[HISS] Pd₅AgTe in P4/mmm: density of states within about 0.2 eV of the Fermi level = 0.311 states/eV per atom
[N12] GaIn₂B₂As₅ in Cm: energy of mixing from GaB4As5 and GaIn4As5 in the Cm structure = 173.5 meV/atom
[SCAN] SiGe4C in I-4m2, at 3 GPa: volume = 18.0 Å³/atom
[LAK] SnGeSi₂O₈ in C2/m: formation energy = -2.30 eV/atom
[HSE06+BSE] Li₇O₂Cl₃ in I4/mmm: binding energy of the lowest direct exciton = 0.808 eV, energy of the lowest bright exciton = 6.066 eV, refractive index at 589 nm with excitons = 1.850
[TM] HfRuIrGa in F-43m, keeping the TiRuIrGa lattice: density of states within about 0.2 eV of the Fermi level = 0.062 states/eV per atom
[PET-OMAD-S (machine-learned potential)] Ge4S3Te in C2/m: shear modulus (Hill average) = 30.82 GPa, Young's modulus (Hill average) = 79.76 GPa, Poisson's ratio (Hill average) = 0.294, longitudinal speed of sound in a polycrystal = 4.523 km/s, transverse speed of sound in a polycrystal = 2.443 km/s, elastic Debye temperature = 295.8 K
[r2SCAN] Lu₂GaTe in R-3m: resistivity from phonons at 300 K (in the basal plane) = 30.48 μΩ cm, resistivity from phonons at 300 K (along c) = 96.17 μΩ cm, electron-phonon coupling constant λ = 0.391, electrons' mean free path at 300 K = 6.752 nm
[HSE06] Pt₂Au in P-3m1: density of states within about 0.2 eV of the Fermi level = 0.839 states/eV per atom, mean Fermi velocity = 5.673 10⁵ m/s
[PBEsol] Cs₂Mg₂PAs in P4mm: bulk modulus = 22 GPa
[HSE06] NbCuNi₆ in Cmmm, -3% isotropic strain within the (001) plane (remark: without LO-TO splitting): highest zone-center phonon = 297 cm-1
[HSE06] Cs₂SnP₂ in Ibam: transverse speed of sound in a polycrystal = 1.392 km/s, elastic Debye temperature = 138.2 K